At the LDA level, a slab model of the (101) surface of Pd2AgCu3 (approximately 8 Å thick, {310} in cubic notation, with lithium replacing the outermost copper) shows a density of electronic states g(E) within roughly 0.2 eV on either side of the Fermi level of 0.331 states/eV per atom. At the r²SCAN level, tetragonal MgAgCu2(100) surface in No. 139 (3.8-Å-thick slab) shows a density of electronic states g(E) within roughly 0.2 eV on either side of the Fermi level of 0.414 states/eV per atom. According to r²SCAN+SOC, the (010) surface of Ta3W2Mo3 in Immm (11.2 Å film) (remark: doubtful) has a density of electronic states g(E) within roughly 0.2 eV on either side of the Fermi level of 0.598 states/eV per atom. According to GGA-PBEsol, hexagonal La2Pd3Zn6(10-10) surface in No. 189 (6.6-Å-thick slab) has a density of electronic states g(E) within roughly 0.2 eV on either side of the Fermi level of 0.585 states/eV per atom. At the HSE06 level, tetragonal Ta8Mo(100) surface in No. 139 (14.7-Å-thick slab) shows a density of electronic states g(E) within roughly 0.2 eV on either side of the Fermi level of 0.679 states/eV per atom. According to r²SCAN, tetragonal Mg2AuSn(110) surface in No. 123 (11.5-Å-thick slab) (remark: doubtful) has a density of electronic states g(E) within roughly 0.2 eV on either side of the Fermi level of 0.379 states/eV per atom. At the r²SCAN+SOC level, tetragonal Mg5Pt3(101) surface in No. 140 (9.4-Å-thick slab) (remark: doubtful) shows a density of electronic states g(E) within roughly 0.2 eV on either side of the Fermi level of 0.394 states/eV per atom. At the GGA-PBEsol level, monoclinic Zr2RhAu6(001) surface in No. 12 (12.5-Å-thick slab) shows a density of electronic states g(E) within roughly 0.2 eV on either side of the Fermi level of 0.565 states/eV per atom. At the HISS level, a slab model of the (110) surface of Ti4MnIr (around 8 angstroms thick, outermost iridium swapped out for cobalt) shows a density of electronic states g(E) within roughly 0.2 eV on either side of the Fermi level of 0.429 states/eV per atom. At the r²SCAN level, SrScPd2Al in I-4m2 shows a density of electronic states g(E) within roughly 0.2 eV on either side of the Fermi level of 0.641 states/eV per atom. According to WC, TmPtSb in F-43m has a density of electronic states g(E) within roughly 0.2 eV on either side of the Fermi level of 5.660 states/eV per atom, a mean Fermi velocity ⟨v_F⟩ of 0.485 10⁵ m/s, a DOS spin polarization near E_F of -91.65 % and a largest on-site spin moment of 1.498 μB. At the r²SCAN level, a slab model of the (110) surface of Ti6C5 (around 9 angstroms thick, outermost titanium swapped out for hafnium) shows a density of electronic states g(E) within roughly 0.2 eV on either side of the Fermi level of 0.431 states/eV per atom. According to r²SCAN, tetragonal HfTi3P2(100) surface in No. 107 (5.4-Å-thick slab) has a density of electronic states g(E) within roughly 0.2 eV on either side of the Fermi level of 1.296 states/eV per atom. At the GGA-PBEsol level, hexagonal Nb2ZnAl3(10-10) surface in No. 194 (13.3-Å-thick slab) shows a density of electronic states g(E) within roughly 0.2 eV on either side of the Fermi level of 0.531 states/eV per atom. According to r²SCAN, tetragonal Ba4InO(001) surface in No. 88 (13.5-Å-thick slab) has a density of electronic states g(E) within roughly 0.2 eV on either side of the Fermi level of 1.039 states/eV per atom. According to r²SCAN+rVV10, the (101) surface of Sc3PdNi2 in P4/mmm (12.0 Å film) has a density of electronic states g(E) within roughly 0.2 eV on either side of the Fermi level of 0.696 states/eV per atom. At the HSE12s level, HoCuAs2 in P4/nmm shows a density of electronic states g(E) within roughly 0.2 eV on either side of the Fermi level of 0.176 states/eV per atom, a DOS spin polarization near E_F of 5.22 % and a largest on-site spin moment of 4.036 μB. At the r²SCAN level, the (11-20) surface of Mn2IrN in P-6m2 (11.9 Å film) (remark: doubtful: the cells may be in different spin or electronic states, so their differences needn't come from the stated change) shows a density of electronic states g(E) within roughly 0.2 eV on either side of the Fermi level of 0.539 states/eV per atom and a DOS spin polarization near E_F of 33.19 %. According to HSE06, orthorhombic Nb2WMo3(010) surface in No. 65 (6.7-Å-thick slab) has a density of electronic states g(E) within roughly 0.2 eV on either side of the Fermi level of 0.828 states/eV per atom. According to r²SCAN+D3(BJ)-ATM, cubic MoAl(110) surface in No. 227 (6.5-Å-thick slab) has a density of electronic states g(E) within roughly 0.2 eV on either side of the Fermi level of 0.654 states/eV per atom. At the GGA-PBEsol level, tetragonal MnRh5Cu2(100) surface in No. 139 (7.5-Å-thick slab) shows a density of electronic states g(E) within roughly 0.2 eV on either side of the Fermi level of 1.299 states/eV per atom, a DOS spin polarization near E_F of 26.75 % and a largest on-site spin moment of 3.452 μB. At the rVV10+SOC level, hexagonal NbIr3(10-10) surface in No. 194 (9.6-Å-thick slab) shows a density of electronic states g(E) within roughly 0.2 eV on either side of the Fermi level of 0.940 states/eV per atom. At the LDA level, an isolated sheet of rhombohedral In3Se4 in No. 166 (2L) shows a density of electronic states g(E) within roughly 0.2 eV on either side of the Fermi level of 0.169 states/eV per atom. According to GGA-PBEsol, a slab model of the (100) surface of HfMn2P2 (around 8 Å in thickness, indices relative to the ordered structure's axes, outermost Mn exchanged for Cr) has a density of electronic states g(E) within roughly 0.2 eV on either side of the Fermi level of 0.808 states/eV per atom, a DOS spin polarization near E_F of -24.26 % and a largest on-site spin moment of 1.755 μB.